{"compound": "tantalum gallium carbide (Ta4GaC3)", "space_group": "P63/mmc", "system": "wavelength: 633, thickness: 10", "method": "r²SCAN, for the best-conducting or the mean polarisation", "remark": "above a zero of ε1 at 0.94 eV that is too damped to count", "first plasmon energy Ep (best-conducting or mean polarisation) [eV]": 22.52}